Q: What does r²SCAN give for a neutral Se monovacancy (3-fold site) in Sc1 Se8 Zr4 (R-3m) (26-atom simulation cell)?
A: The average outward breathing displacement of the defect's nearest neighbours is -0.012 Å and the maximum change in position of a host atom is 0.022 Å.

Task: estimate the LDA result for a neutral Si interstitial in As1 Si2 Zr5 (Fmmm) (32-atom simulation cell).
Answer: density of electronic states g(E) within roughly 0.4 eV on either side of the Fermi level 0.712 states/eV per atom